First-principles data

PET-OMat-S (machine-learned potential) run on MnRu2Ga intermetallic (R-3m), ε_biax = -0.75% in the (10-10) plane finished: average volume per atom = 13.3 Å^3/atom
DFT-r2SCAN run on FeCo5Pd intermetallic (R3m), -1.6% strain applied along the [11-20] axis finished: calculated electronic band gap = 0.00 eV